First-principles data

[r2SCAN+rVV10//rev-vdW-DF2] scission of surface-bound Ru(C2H4)Cl3 into surface-bound RuCl3 and C2H4 on Ru(0001) (remark: the same calculation in rev-vdW-DF2 missed its lab check; further bonds break past the saddle): activation energy from the adsorbed reactant = 0.58 eV
[rev-vdW-DF2] dissociation of adsorbed Al(Me-amd)(CH3)2 into adsorbed Al(CH3)2 and adsorbed Me-amd on the Al/Sc-terminated (111) surface of Al3Sc, Me-amd: N,N'-dimethylacetamidinate (remark: this method missed its lab check): activation energy from the adsorbed reactant = 0.39 eV, ETS − E(gas-phase reactant) = -0.93 eV
[optB88-vdW//rev-vdW-DF2] elementary step HCOOH* → HCOO* + H* on F-covered Mo(110) with 10.7 preadsorbed F atoms per nm², simulation cell of 1.12 nm² in the surface plane (remark: the same calculation in rev-vdW-DF2 missed its lab check on clean surfaces' barriers; the layer rearranges into a higher form than its reference, and a lower one may exist; the layer has a lower arrangement that the search missed; the barrier may be too high, as the path starts above the reactants' lowest state): activation energy from the adsorbed reactant = 0.78 eV, reverse Ea relative to isolated adsorbed products = 1.78 eV
[r2SCAN+rVV10//rev-vdW-DF2] the reaction CH3CH2CH2* → CH3CHCH2* + H* on N/Ti-terminated TiN(100) (remark: the same calculation in rev-vdW-DF2 missed its lab check): activation energy from the adsorbed reactant = 1.20 eV
[optB88-vdW//rev-vdW-DF2] elementary step CH2C(O)CHC(CH2)O* → CH2C(O)CHC(CH)O* + H* on I-covered Rh(111) with 3.0 preadsorbed I atoms per nm², simulation cell of 1.01 nm² in the surface plane (remark: the same calculation in rev-vdW-DF2 missed its lab check on clean surfaces' barriers): activation energy from the adsorbed reactant = 1.12 eV, reverse Ea relative to isolated adsorbed products = 0.65 eV, ΔETS relative to the clean surface (gas-phase reference for both) = 0.17 eV
[optB88-vdW//rev-vdW-DF2] NH(a) → H(a) + N(a) dissociation step on the Ir(211) facet (remark: the same calculation in rev-vdW-DF2 missed its lab check): activation energy from the adsorbed reactant = 1.23 eV
[r2SCAN+rVV10//rev-vdW-DF2] SiHN(CH3)2* → N(CH3)2* + SiH* on the Si-terminated C49-TiSi2(021) surface (a < c < b) (remark: the same calculation in rev-vdW-DF2 missed its lab check): activation energy from the adsorbed reactant = 0.25 eV
[rev-vdW-DF2] elementary step Ta(NH3)F* → Ta(NH3)* + F* on the N-terminated (10-11) surface of ε-phase TaN (remark: this method missed its lab check): activation energy from the adsorbed reactant = 1.01 eV
[rev-vdW-DF2] hydrogen transfer from adsorbed CH3OH to the Si-terminated (10-11) surface of hexagonal MoSi2 to form adsorbed CH2OH (remark: this method missed its lab check): activation energy from the adsorbed reactant = 1.38 eV, ETS − E(gas-phase reactant) = 0.75 eV